{"compound": "rhombohedral Mg3Ru2In2", "space_group": "R-3m", "method": "LDA", "density of electronic states g(E) within roughly 0.2 eV on either side of the Fermi level [states/eV per atom]": 0.362}
{"compound": "VFeCoGa", "space_group": "P42/mmc", "method": "PBEsol", "density of electronic states g(E) within roughly 0.4 eV on either side of the Fermi level [states/eV per atom]": 0.781, "spin polarization near the Fermi level [%]": 32.12, "max. atomic spin moment ms [μ_B]": 0.755}
{"compound": "rhombohedral VSeS", "space_group": "R-3m", "system": "on the lattice of TaSeS", "method": "rMS-RPBEl", "density of electronic states g(E) within roughly 0.2 eV on either side of the Fermi level [states/eV per atom]": 0.480, "spin polarization near the Fermi level [%]": 90.95, "max. atomic spin moment ms [μ_B]": 1.295}
{"compound": "monoclinic Ge2BiSe3", "space_group": "C2/m", "method": "r2SCAN+rVV10", "formation energy [eV/atom]": -0.13}